First-principles data

Within DFT (PBEsol), BaSrFe2O6 (P4/mmm) (spins parallel) is found to have a magnetic moment per atom of 0.7 μB/atom.
Within r2SCAN meta-GGA, FeCo3Zn4 (P4/mmm) (-3% biaxial strain in the (001) plane) (remark: doubtful: the run may have ended in a false, metastable or unconverged electronic or spin state) is found to have a magnetic moment per atom of 0.9 μB/atom.
Within BEEF-vdW, Na2TiFCl4 (P4/mmm) is found to have a magnetic moment per atom of 0.1 μB/atom.
Ag3Mn3VS8 (R-3m) (+0.75% biaxial strain in the (0001) plane) was studied in HSE06 hybrid DFT, where its magnetic moment per atom equals 0.9 μB/atom.
Ta2MnPd9 (I4/mmm) (+2.4% uniaxial strain along [100]) was studied in r2SCAN meta-GGA (remark: not the ground state), where its magnetic moment per atom equals 0.4 μB/atom.
CoCu3In2 (Cm) was studied in DFT (PBEsol), where its magnetic moment per atom equals 0.2 μB/atom.
Within DFT (PBEsol), PtPd3Ni4 (I4/mmm) (+1.5% biaxial strain in the (001) plane) is found to have a magnetic moment per atom of 0.5 μB/atom.
Within r2SCAN meta-GGA, Re3Fe3Ga2 (Pmmm) (on the lattice of Mn3Fe3Ga2) is found to have a magnetic moment per atom of 1.0 μB/atom.